First-principles data

beta-silicon nitride (P63/m), C on the Si site complexed with C on the Si site, Cs geometry, charge q = -2 by RPBE at r²SCAN's lattice (remark: further local modes may be missing) => mean C–N distance over 3 neighbors of the other C of the defect pair in a 84-site cell with one k-point 1.474 Å, mean C–N distance (one C of the defect pair to 3 N neighbours, 84-site cell, 1 k-point) 1.475 Å